DFT results

formula	space group	case	experiment	method	remark	result
Cr3O12W	No. 6	+3% biaxial strain in the (001) plane	-	rVV10	-	longest distance from W to its first shell of neighbours 1.942 Å; strain normal to the (001) plane -4.085 %
La3O6Sc	No. 146	+1.6% biaxial strain in the (0001) plane	-	GGA-PBEsol	-	lattice constant a 6.042 Å; lattice constant c 16.59 Å; density 5.296 g/cm³; mean distance to the nearest neighbour 2.235 Å; shortest distance from La to its first shell of neighbours 2.335 Å; longest distance from La to its first shell of neighbours 2.571 Å
GaIn3N4	No. 8	+1.2% biaxial strain in the (001) plane	-	CHGNet 0.3.0 (machine-learned potential)	-	volume 15.0 Å³ per atom
Al4SSe2Te	-	2D sheet	-	PBEsol+D3	-	mean electron mass 0.45 electron masses
HfZrTiN3	P3m1	on the lattice of HfZrVN3	-	GGA-PBEsol	-	density of states within about 0.2 eV of the Fermi level 0.321 states/eV per atom
Mg3Zn4O7	R3m	R3m order with 14% unlike pairs	-	GGA-PBEsol	-	density 4.458 g/cm³; mean distance to the nearest neighbour 1.973 Å; lattice constant a 3.230 Å; lattice constant c 55.22 Å
Br6Cs2MgPb	No. 25	-	-	HSE06@PBE	-	theoretical band gap 2.47 eV
MoO12W3	No. 107	-1.6% uniaxial strain along [110]	-	r²SCAN	-	theoretical band gap 0.68 eV
O6Sr2TiZr	No. 87	-	-	r²SCAN	-	energy of formation -3.51 eV per atom
MnPS3	No. 12	-	-	rev-vdW-DF2	-	volume 19.9 Å³ per atom
F3Li2Na	No. 11	-	-	PW91	doubtful: it includes the strain energy of another functional's geometry	energy relative to the P2/m order -17.34 meV/atom
Ag3KLi4S4	No. 215	-	-	GGA-PBE	-	density 3.629 g/cm³; mean distance to the nearest neighbour 2.623 Å; lattice constant a 6.191 Å; mean distance from the K site to its 4 nearest neighbours 2.864 Å
O6PbRu2Sr	No. 44	-	-	revPBE	-	net moment 0.35 μB per atom
CoVO4	Cmmm	-	-	GGA-PBEsol	-	volume 9.0 Å³ per atom
Y4Te3	R-3m	-	-	rVV10	-	volume 31.2 Å³ per atom
O4TiZr	No. 119	+2.4% uniaxial strain along [110]	-	GGA-PBEsol	-	mean transverse strain -0.988 %
cubic CaO3V	-	at 2.5 GPa	-	GGA-PBEsol	-	density of states within about 0.2 eV of the Fermi level 0.292 states/eV per atom; spin polarisation near the Fermi level 10.79 %; largest spin moment on one atom 0.207 μB
CoNi3Si4	R3	-3% biaxial strain in the (0001) plane	-	GGA-PBE	-	density of states within about 0.2 eV of the Fermi level 0.302 states/eV per atom; energy relative to the unstrained cell 21.37 meV/atom; mean in-plane stress, positive in tension -10.40 GPa
Sr2HfZrO6	P4/mmm	-	-	GW (G₀W₀@PBE)	-	theoretical band gap 5.03 eV
AlCo2La2	No. 127	-	-	GGA-PBE	-	energy of formation -0.18 eV per atom
PdCo2	P-3m1	-	-	GGA-PBE	-	volume 12.6 Å³ per atom
Cu2O2Pb	No. 15	+3.38% shear strain between [001] and [010]	-	GGA-PBEsol	doubtful	hole mass (harmonic mean over directions) 1.352 m_e
D023 ZrAl3	I4/mmm	+3% biaxial strain in the (001) plane	unstrained ZrAl3 (tetragonal, I4/mmm): a = 4.014, c = 17.32 Å, density = 4.1 g/cm³	r²SCAN	-	lattice constant a 4.118 Å; lattice constant c 16.99 Å; density 3.970 g/cm³; mean distance to the nearest neighbour 2.893 Å; shortest distance from Zr to its first shell of neighbours 2.874 Å; longest distance from Zr to its first shell of neighbours 3.044 Å
PtS3SeSn	No. 156	-	-	HSE	-	theoretical smallest direct gap 2.029 eV
N8W3	No. 65	-1% biaxial strain in the (100) plane	-	GGA-PBE	-	density of states within about 0.4 eV of the Fermi level 0.764 states/eV per atom; energy relative to the unstrained cell 3.918 meV/atom; mean in-plane stress, positive in tension -4.954 GPa
In2N4ScY	No. 156	-1.5% biaxial strain in the (11-20) plane	-	r²SCAN	-	strain normal to the (11-20) plane 1.685 %
GeSn9	No. 160	-	-	GFN1-xTB (tight binding)	-	elastic constant C44 16.84 GPa
CLi6S	No. 187	+3% biaxial strain in the (0001) plane	-	r²SCAN	-	theoretical band gap 0.00 eV
Al2AsGa4P5	No. 25	-	-	PET-MAD-S 1.6 (machine-learned potential)	-	energy of formation -0.57 eV per atom
GeIr2Pt2Si3	No. 6	-	-	GGA-PBEsol	-	density of states within about 0.2 eV of the Fermi level 0.152 states/eV per atom
TaW2	No. 139	-	-	rSCAN	-	density of states within about 0.2 eV of the Fermi level 0.357 states/eV per atom; mean Fermi velocity 8.144 10⁵ m/s
AlC2LiO6	No. 148	-	-	LDA	-	density 3.084 g/cm³; mean distance to the nearest neighbour 1.428 Å; lattice constant a 4.493 Å; lattice constant c 14.22 Å; mean distance from the Li site to its 6 nearest neighbours 2.125 Å